{"formula": "Co at the Cu(111)/C-terminated 3C-SiC(-1-1-1) coincidence interface", "case": "interfacial solute density of one atom per 0.72 nm², 13:9 surface cells in coincidence at 13.9°, SiC side strained by -1.4% and -1.4%", "xc": "PBEsol", "remark": "the same calculation in r2SCAN missed its lab check; an idealized interface, with no sites tried inside the SiC", "Rice-Wang change in the work of separation per solute atom (negative if embrittling) (solute on the Cu fracture surface) [eV]": 0.20}
{"formula": "solid Hf(C5Me5)(BH4)3", "case": "molecular crystal, space group P-1, Z = 2 in the primitive cell, hypothetical structure based on the Zr analogue", "xc": "rev-vdW-DF2", "density [g/cm³]": 1.682}